First-principles data

Crystal & Symmetry & Case & Method & Remark & Result \\
\hline
Fe$_{2}$Al(1 0 0) slab & I4/mmm & 5.7 Å film & PBEsol+DMFT & - & largest long-lived d-shell local moment in the paramagnetic state 2.603 μB; max. instantaneous d moment 2.767 μB \\
Sr4TiCoO8 & Cmmm & N substituting for O (next to 1 Co), 1 in 16 & SOGGA & - & total spin moment per cell 3.001 μB; largest local spin magnetic moment μ$_{spin}$ 0.790 μB \\
gadolinium monophosphide & - & thin film exposing the (001) face, about 8 Å thick & WC & - & N(E) within ~0.2 eV of E$_{F}$ 0.089 states/eV per atom; spin polarization near E$_{F}$ 63.36 %; largest local spin magnetic moment μ$_{spin}$ 6.958 μB \\
HfCu$_{2}$Si$_{2}$ & I4/mmm & - & rev-vdW-DF2 & - & N(E) within ~0.2 eV of E$_{F}$ 0.258 states/eV per atom \\
scandium monogermanide & I4$_{1}$/amd & - & r2SCAN+SOC & doubtful: it includes the strain energy of another functional's geometry & E$_{form}$ -0.89 eV per atom \\
TaWS$_{2}$Se$_{2}$ & P3m1 & neutral tantalum vacancy, 24-atom cell & TM & - & N(E) within ~0.4 eV of E$_{F}$ 0.262 states/eV per atom \\
Y$_{25}$Sb$_{5}$Se$_{18}$Cl$_{2}$ & P1 & middle pair & hybrid DFT (HSE06) & - & N(E) within ~0.4 eV of E$_{F}$ 0.428 states/eV per atom \\
ZrSe$_{5}$ & Cmcm & - & DFT (LDA) & - & V/N 24.8 Å³/atom \\